We ran r2SCAN+U on monoclinic CsCoScF6 (C2/m, No. 12) and found that its average volume per atom is 16.9 Å³ per atom.
When monoclinic Li3USn2Te6 (C2/m, No. 12) is calculated with r2SCAN+rVV10, the average volume per atom is 28.9 Å³ per atom.